Calculated properties

With r2SCAN+rVV10, we obtain for B-substituted wurtzite AlN (16.7% cation-site substitution) ((0001) film with ε$_{xx}$ = ε$_{yy}$ = -3% in the film plane, one Al$_{40}$B$_8$N$_{48}$ SQS supercell, all dipoles reversed together via the layered hexagonal structure) (remark: not checked against measurements) a ferroelectric switching energy barrier of 479.0 meV per formula unit and a ΔE between final and initial polarization states, E$_{final}$ − E$_{initial}$, with dopants kept on their original sites of 2.0 meV per formula unit.
With r2SCAN+rVV10, we obtain for the band of the Hf-O stretch of OH bonded to Hf (mixed with the Hf-O stretch of O bonded to two Hf; skeletal bend at Hf bonded to five O; one mode per cell) at the reacting site after the step Hf-O-H* + HfCl4 → Hf-O-HfCl3* + HCl (earlier: HfCl4 binds at O-H and loses Cl as HCl, then H2O replaces the grafted group's Cl with OH, releasing HCl (three times)) on hydroxylated (101) face of α-cristobalite SiO$_2$ with 4.9 OH nm⁻² present as single silanols (computational cell 1.6 nm² in area) (remark: not checked against measurements; the product may have lower forms) an integrated IR absorption intensity per cell, polarised along the surface normal of 5.3 km/mol.
With optB88-vdW//rev-vdW-DF2, we obtain for the reaction MoH2Cp2* → MoH2(cyclo[CCHCHCHCH])(Cp)* + H* on Mo(110) precovered with 11.4 H per nm² (slab area 1.75 × 10⁻¹⁴ cm² per cell) (remark: the same calculation in rev-vdW-DF2 missed its lab check on clean surfaces' barriers; the barrier may be far too high, as the path may not begin at the reactant's lowest pose; the clean surface's value is doubtful) a transition-state destabilization relative to the clean surface, both energies referenced to the gas (positive = less stable) of 1.20 eV.
With r2SCAN+rVV10, we obtain for the reaction C5H9O2* + H2 → tBuCOOH + H* at a full inhibitor layer of pivalic acid (bound by tBuCOOH + NH2* → C5H9O2* + NH3; 3.4 per nm²) on amorphous Si$_3$N$_4$ with surface densities of 4.3 NH$_2$ and 4.3 NH per nm² (1.16 nm² of surface per supercell) (remark: this method missed its lab check on layers' densities and losses; its edge-sharing tetrahedra may be unusually reactive; one patch of a glass that a learned potential made; the slab has a lower form) a ΔE$_{rxn}$ (separated reactants → adsorbed products) of 0.20 eV, a ΔE$_{rxn}$ (separated reactants → separated products) of 1.18 eV and a byproduct desorption energy, E$_{des}$ of 0.98 eV.
Calculations on the point defect Co$_{Ga}$ in GaInO$_4$Zn [#10] (ordered-cation model, N↑ − N↓ equivalent to 4 μB at q = 0 and 3 μB at q = -1) with HSE06 yield a (0/1-) defect level above the top of the valence band of 2.09 eV and a (0/1-) defect level below the bottom of the conduction band of 0.93 eV.
Calculations on the V$_{N}$–As$_{N}$ complex in wurtzite GaN (charge 0, spin 1/2, about Cs symmetry, nucleus: Ga with 4 N at 1.94 to 1.95 Å, 3.2 Å from the atom with the most spin, mean of 2 alike) with HSE06 yield a ⁶⁹Ga quadrupole coupling constant of -2.69 MHz, a quadrupolar asymmetry parameter η$_Q$ of 0.73, a net spin within the atom's Voronoi cell of 0.006 electrons, a N$_s$↑ − N$_s$↓ in the atom's PAW sphere of 0.002 electrons, an atomic p spin population ρ$_p$ (PAW sphere) of 0.003 electrons and a d-projected spin magnetization within the atom's PAW sphere of 0.001 electrons.
With vdW-DF2, we obtain for WCl$_5$ adsorbed on Ru(0001)-(2×2)-O with 0.25 ML O in hcp hollows (coverage 0.99 × 10¹⁴ cm⁻², molecular state) (remark: not checked against measurements) an E$_{ad}$ (negative values indicate attraction to the surface) of -2.21 eV.
With ωB97M-V/C-PCM//B3LYP-D4 with no outer waters, we obtain for the formation of [SiO$_2$F$_2$]²⁻ from [SiO$_2$F(OH)]²⁻ and HF in aqueous solution with release of H$_2$O (remark: not checked against measurements, and ωB97M-V/SMD's mean absolute error on binding constants is 8.1 log units) a log K at 25 °C of 9.7.
With r2SCAN on r2SCAN+rVV10 geometries, we obtain for a C atom (in C4H9O; bonded to 2 H and 2 C; one of 2 alike) of reacted butanal (turned into C4H9O (with H from the slab, on Si)) on 2×1-reconstructed Si(100) slab with both atoms of every dimer singly H-terminated (θ = 0.85 nm⁻²) (remark: other products may be lower) a ground-state QTAIM charge of C of 0.03 e, a net Bader charge of the core-ionized carbon atom, core-hole charge included of -1.08 e, a Bader electron gain ΔN of the adsorbate in response to core ionization (overestimates the transferred charge) of 0.10 and a range (max − min) of C 1s shifts over like atoms in the initial-state approximation of 0.11 eV.
Calculations on (Zn, Ti)-codoped w-GaN with Zn on 8.33% and Ti on 8.33% of cation sites (cell relaxed to zero stress, single Ga$_{40}$Zn$_4$Ti$_4$N$_{48}$ SQS, all units switched together via the layered hexagonal phase) with r2SCAN+rVV10 yield an average displacement of the anions with respect to the cations of 1.258 Å and an effective charge per anion over the polarization reversal path of -2.99 e.
With PBE0-D3(BJ)//ωB97X-D3(BJ), we obtain for the gas-phase dissociative electron attachment e⁻ + TeCl(OiPr) → TeCl⁻ + OiPr (remark: not checked against measurements) a thermochemical threshold E$_{th}$(0 K) of -0.07 eV.
Calculations on the reaction H2S(g) → S(surface) + H2(g) on RuAl(110) surface carrying 1.0 adsorbed sulfur atoms per nm², with no adsorbates beforehand (periodic surface cell, 1.00 nm² in area) with RPBE//r2SCAN+rVV10 (remark: r2SCAN+rVV10 missed its lab check; r2SCAN+rVV10's magnetism here may be an artefact) yield a mean ΔE$_{rxn}$ from zero up to this coverage of -1.63 eV.
With r2SCAN+rVV10, we obtain for K/1H-WS$_2$ monolayer with one upper-face S monovacancy (one K atom, no substrate) (at the top of the penetration barrier) a z coordinate relative to the sheet's mid-plane of -0.78 Å, a Bader charge on the K atom of 0.61 e, a Hirshfeld moment on K of 0.04 μ_B, a total spin moment of the cell of 1 μ_B, a nearest-neighbor K–W distance of 2.45 Å and a nearest-neighbor K–S distance of 2.50 Å.
With ωB97M-V//ωB97X-D3(BJ), we obtain for the gas-phase reaction SiCl3(CH2CH2CH3) + SiF(OSiH3)3 → SiFCl2(CH2CH2CH3) + SiCl(OSiH3)3 (second reactant: a molecular model of a fluoride; surface modeled: silica) an Eckart tunneling correction factor for the highest transition state at 100 °C of 1, an Eckart tunneling correction factor for the highest transition state at 200 °C of 1, an Eckart tunneling correction factor for the highest transition state at 300 °C of 1 and an Eckart tunneling correction factor for the highest transition state at 400 °C of 1.
With r2SCAN+rVV10, we obtain for t-phase (P42/nmc) Hf$_{0.5}$Zr$_{0.5}$O$_2$ with La and Ce dopants on 6.25% and 3.12% of the cation sites and compensating vacancies on 1.56% of the O sublattice (zero pressure, one Zr$_{15}$Hf$_{14}$La$_2$CeO$_{63}$ SQS) an ECN of Ce of 6.9, a mean interatomic distance from Ce to its bonded neighbors of 2.298 Å, an ECN of O of 3.4 and a mean interatomic distance from O to its bonded neighbors of 2.163 Å.
Calculations on a Ga atom (with a share of the trapped electrons; neighbours O at 1.89, 1.97 and 1.99 Å; nearest metal Zn at 2.37 Å; 2.51 Å from the defect) at interstitial H (charge -1; as a hydroxyl; nearest metals Ga at 2.4 Å, Ga at 2.4 Å, Ga at 2.4 Å, Ga at 2.5 Å and Ga at 2.8 Å) in amorphous In-Ga-Zn oxide (In:Ga:Zn = 1:4:1) with LAK on r2SCAN geometries (remark: such values missed their lab check; a learned potential made the glass; it may ionize in a larger cell; metals trap two of the electrons, and in HSE06 such forms are almost never as stable as charge +1) yield a ⁷¹Ga C_Q of -29.9 MHz and a η$_Q$ of 0.17.
With RPBE//rev-vdW-DF2, we obtain for the reaction CH2CN* → CHCN* + H* on N/Ti-terminated TiN(100) (remark: not checked against measurements) an energy change of the surface reaction, each species adsorbed on its own of 1.27 eV.
With r2SCAN, we obtain for an In atom (bonded to 5 O; 3.94 Å from the defect) at an O vacancy (charge +2; the missing O was bonded to 3 In; nearest metals In at 2.5 Å, In at 2.9 Å, In at 3.2 Å, In at 3.6 Å and In at 3.8 Å) in non-crystalline In$_2$O$_3$ (remark: such values missed their lab check, which had only other elements; a learned potential made the glass; includes a lasting rearrangement of the glass) a ¹¹⁵In NMR quadrupolar coupling parameter C_Q of 288 MHz and a η$_Q$ of 0.88.
Calculations on the reaction Ni(CO)(N$_2$)(g) + e⁻ → Ni(N$_2$)(g) + CO⁺(g) + 2e⁻ with r2SCAN-D4//ωB97X-D3(BJ) (remark: not checked against measurements) yield a thermochemical threshold E$_{th}$(0 K) of 16.44 eV.
With a collision-limit estimate on CCSD(T)//PBE0-D3(BJ) with Lindemann falloff, we obtain for the gas-phase reaction NbOCl3 → NbCl3 + O (remark: not checked against measurements) a lg(k$_{upper}$ / s⁻¹) at 300 °C, 100 Pa of N$_2$ of -48.8.
Calculations on the [1$\bar{1}$0] Σ3 asymmetric tilt GB of face-centered cubic Ag, boundary plane (22$\bar{1}$)/(001) with r2SCAN yield a minimum Ag-Ag distance of 2.78 Å.
Calculations on the band of the O-H stretch of OH bonded to Hf (one mode per cell) at the reacting site before the step O-H* + HfCl4 → O-HfCl3* + HCl on hydroxylated ($\bar{1}$11) face of monoclinic-phase HfO$_2$ with singly coordinated OH at 2.3 nm⁻² and bridging OH at 2.3 nm⁻² (computational cell 1.3 nm² in area) with PBEsol (remark: such values missed their lab check in r2SCAN+rVV10) yield a ν̃_harm of 3703 1/cm.
Calculations on the etch step (*NH)2(*O)Si(OH) + HF(g) → (*NH)2SiF(OH) + *OH (HF breaking the Si-O back bond, with a neighbouring group of the surface as the proton's relay) on amorphous Si2N2O with 1.7 NH2, 3.4 OH and 3.4 NH per nm² (at the Si that starts bonded to O at 1.62, O at 1.66, N at 1.70 and N at 1.73 Å, whose 1.66 Å bond breaks, 1.18 nm² cell) with r2SCAN+rVV10 (remark: one patch of a glass that a learned potential made; one site of one small amorphous model; the saddle covers only a later part of the step; the surface is metastable, as it has a lower form) yield a Δμ$_⊥$ per cell (initial surface → TS, outward positive) of -0.05 e Å, a transition-state Hirshfeld charge of the reacting oxygen atom of -0.22 e, a transition-state Hirshfeld charge of the reacting nitrogen atom of -0.26 e, a transition-state Hirshfeld charge of the reacting silicon atom of 0.48 e and a transition-state Hirshfeld charge of the reacting fluorine atom of -0.27 e.
Calculations on a C atom (in C9H15Pt; bonded to 3 C and Pt) of the adsorbed product of the step Pt(MeCp)Me3 → C9H15Pt* + H* (Pt(MeCp)Me3 dissociates at a C-H bond of the ring's methyl) on Ir(111) surface with a 1/4 ML (2×2) oxygen overlayer in fcc hollow sites (θ = 0.98 nm⁻²) with r2SCAN on r2SCAN+rVV10 geometries (remark: the product may have lower forms) yield a ground-state QTAIM charge of C of -0.06 e, a net Bader charge of the core-ionized carbon atom, core-hole charge included of -1.19 e and a Bader electron gain ΔN of the adsorbate in response to core ionization (overestimates the transferred charge) of 0.75.
Calculations on P on Ge's site next to a vacancy of Si in zinc-blende SiGe [F-43m] (an ordered alloy, charge 0, spin 1/2, about Cs symmetry, nucleus: Ge with 3 Si at 2.40 Å, with the most spin) with HSE06 (remark: the isotropic part lacks core polarization) yield an isotropic ⁷³Ge hyperfine constant of -171 MHz and an anisotropic ⁷³Ge hyperfine coupling constant b (A∥ = a + 2b) of -21.1 MHz.
Calculations on a C atom (in C10H24MoN3; bonded to N and 3 C; one of 2 alike) of the adsorbed product of the step O-H* + Mo(NtBu)2(NMe2)2 → O-Mo(NtBu)2(NMe2)* + HNMe2 on surface-hydroxylated (0001) α-Al$_2$O$_3$ (areal density of bridging OH = 15.3 nm⁻²) (θ = 0.73 nm⁻²) with r2SCAN ΔSCF on r2SCAN+rVV10 geometries (remark: not checked against measurements; the product may have lower forms) yield a core-level C 1s binding-energy shift (relative to C bonded to N and 3 C in gaseous Mo(NtBu)2(NMe2)2) of -0.49 eV, an initial-state part of the C 1s shift (relative to C bonded to N and 3 C in gaseous Mo(NtBu)2(NMe2)2) of 0.18 eV and a final-state (screening) part of the C 1s shift (relative to C bonded to N and 3 C in gaseous Mo(NtBu)2(NMe2)2) of -0.67 eV.
Calculations on the reaction HF(g) → HF(surface, split or whole) on MgO(111) pre-hydroxylated to 13.1 bridging OH per nm², with 2.2 HF per nm² subsequently adsorbed (periodic surface cell, 0.92 nm² in area) with RPBE//r2SCAN+rVV10 (remark: not checked against measurements; a rebuilt layer, which a real surface needn't reach) yield a mean ΔE$_{rxn}$ from zero up to this coverage of -1.29 eV and a mean energy of reaction for raising the coverage from 1.1 per nm² to this value of -1.25 eV.
Calculations on the HfSi(2 0 1) surface [#62] (outer planes as cut: Hf/Hf/HfSi/Si at depths of 0.0/0.1/0.7/1.4 Å, axes: 6.9 × 3.8 × 5.2 Å) with optB88-vdW//rev-vdW-DF2 (remark: not checked against measurements) yield a surface energy per unit area (at mid-range chemical potentials) of 2.60 J m⁻².
Calculations on aqueous-phase Si–O bond scission by HF + H$_3$O⁺ in the SiO$_2$ model cluster Si(OH)$_2$F-OSi(OH)$_3$ (with 3 extra water molecules treated explicitly, 1 mol L⁻¹ preassembled etchant, via an associative pathway) with ωB97M-V/SMD//B3LYP-D4 (remark: this method missed its lab check) yield a largest free energy barrier at 25 °C measured from the reactants or any preceding minimum of 39.5 kJ/mol and a log10 of the per-bond transition state theory rate in s⁻¹ at 25 °C with 1 M preformed etchant complex of 5.9.
With r2SCAN, we obtain for an O atom (bonded to 3 Ga; 3.99 Å from the defect) at interstitial H (charge -1; as H on metal; nearest metals Ga at 1.7 Å, Ga at 1.8 Å, Ga at 3.2 Å, Ga at 3.3 Å and Ga at 3.6 Å) in a-GaZnO (Ga:Zn = 2:1) (remark: not checked against measurements; a learned potential made the glass; usually not the lowest form at this charge; includes a lasting rearrangement of the glass; without the cell's charged background, about 0.2 eV higher per unit of positive charge; with the core hole its sign may differ) an O 1s XPS binding energy shift (initial-state approximation) referenced to the mean of all O sites in the defect-free film of -0.03 eV and an initial-state O 1s core-level binding energy shift relative to the same atom in the defect-free structure of -0.11 eV.
Calculations on the gas-phase reaction CdMe2 + HF → CdMeF + CH4 with PBE0-D3(BJ) (remark: not checked against measurements) yield a reaction enthalpy at 298 K of -81.2 kJ/mol and a ΔS(298 K, 1 bar) for the reaction of -6 J/(mol K).
With RPBE, we obtain for half-Heusler BiMgNi [#216] (remark: not checked against measurements) an areal ballistic conductance for transport normal to the (001) plane of 0.594 ×10¹⁵ S/m², an areal ballistic conductance for transport normal to the (110) plane of 0.594 ×10¹⁵ S/m², an areal ballistic conductance for transport normal to the (111) plane of 0.616 ×10¹⁵ S/m² and an average Sharvin conductance per unit area over all plane orientations of 0.602 ×10¹⁵ S/m².